When the reaction Si-C + HBr → Si-Br + H-C of one molecule with one Si-C bond in hydrogenated amorphous silicon carbide (a-SiC:H, 42 at.% H, Si<sub>40</sub>C<sub>44</sub>H<sub>60</sub> cell) (one 1.88-Å bond chosen as typical, the Si under attack bonded to 4 C, the departing C to 2 H and 2 Si at 107°, 108° and 111° to that bond, molecule next to it, not yet reacted) is calculated with r2SCAN+rVV10 (remark: the glass is a bond-switching model), the internuclear distance r between the attacked silicon and the leaving carbon is 1.88 Å, the internuclear distance r between the attacked silicon and the bromine of the attacking molecule is 4.63 Å, the distance between the attacking molecule's bromine and the transferring hydrogen is 1.48 Å and the distance between the leaving C and the transferred H is 3.37 Å. We ran r2SCAN+rVV10 on the reaction Si-CH3 + CH3OH → Si-OCH3 + CH4 of one molecule with one Si-CH3 bond in methylated silica glass (SiCOH) with equal numbers of methyl groups and Si atoms (simulation cell Si<sub>22</sub>C<sub>22</sub>O<sub>33</sub>H<sub>66</sub>) (unreacted molecule next to one representative bond, d(Si–C) = 1.84 Å, attacked Si bound to 3 O + 1 C, leaving C to 3 H + 1 Si, angles to the bond at C = 110°, 111°, 113°) (remark: the glass is a bond-switching model) and found that its internuclear distance r between the attacked silicon and the leaving carbon is 1.84 Å, its internuclear distance r between the attacked silicon and the oxygen of the attacking molecule is 5.29 Å, its distance between the attacking molecule's oxygen and the transferring hydrogen is 0.97 Å and its distance between the leaving C and the transferred H is 4.93 Å. When the reaction Si-C + HBr → Si-Br + H-C of one molecule with one Si-C bond in H-free amorphous silicon oxycarbide with 9 at.% C (Si<sub>42</sub>C<sub>10</sub>O<sub>64</sub> model) (at one 1.85 Å bond picked as typical, with the attacked Si bonded to 3 O and 1 C, and the leaving C to 4 Si at angles of 106°, 114° and 122° to the bond, with the molecule beside it, before it reacts) is calculated with r2SCAN+rVV10 (remark: the glass is a bond-switching model), the internuclear distance r between the attacked silicon and the leaving carbon is 1.84 Å, the internuclear distance r between the attacked silicon and the bromine of the attacking molecule is 4.27 Å, the distance between the attacking molecule's bromine and the transferring hydrogen is 1.43 Å and the distance between the leaving C and the transferred H is 4.80 Å.